InGaZnO₄ (amorphous, low density, 5.24 g/cm³), Zn atom (bonded to 4 O at 1.89 to 2.05 Å) (the higher in coupling of 2 such), defect-free, quenched sample 1 by LAK on r2SCAN geometries (remark: such values missed their lab check; a learned potential made the glass) -> ⁶⁷Zn quadrupolar coupling constant C_Q 23.5 MHz
amorphous In-Zn-O with In:Zn = 1:2, Zn atom (bonded to 3 O at 1.90 to 1.92 Å), defect-free, quenched sample 2 by HSE06 on r2SCAN geometries (remark: such values missed their lab check; a learned potential made the glass) -> ⁶⁷Zn quadrupolar coupling constant C_Q 53.6 MHz
amorphous Ga-Zn-O with Ga:Zn = 1:1, Zn atom (bonded to 4 O at 1.98 to 2.09 Å), defect-free, quenched sample 1 by DFT-r2SCAN (remark: such values missed their lab check; a learned potential made the glass) -> ⁶⁷Zn quadrupolar coupling constant C_Q 7.2 MHz, η_Q 0.13
amorphous oxide with a metal composition of In:Ga:Zn = 1:1:2, Zn atom (bonded to 5 O at 2.01 to 2.40 Å), defect-free, quenched sample 2 by HSE06 on r2SCAN geometries (remark: such values missed their lab check; a learned potential made the glass) -> ⁶⁷Zn quadrupolar coupling constant C_Q 7.1 MHz